At the PET-OMAD-S (machine-learned potential) level, YGaSn (space group P-62m) shows a polycrystalline shear modulus in the Voigt-Reuss-Hill approximation of 19.77 GPa, a Young's modulus E in the Hill approximation of 53.73 GPa, a c11 of 84.27 GPa, a c12 of 61.38 GPa, a c13 of 47.55 GPa and a c33 of 88.83 GPa.